First-principles data

crystal, case, functional, remark, ⁷¹Ga C_Q [MHz]
InGaZnO4 in the amorphous phase, "Ga atom (bonded to 5 O at 1.88 to 1.97 Å), defect-free, quenched sample 7", HSE06 on r2SCAN geometries, such values missed their lab check; a learned potential made the glass, 15.9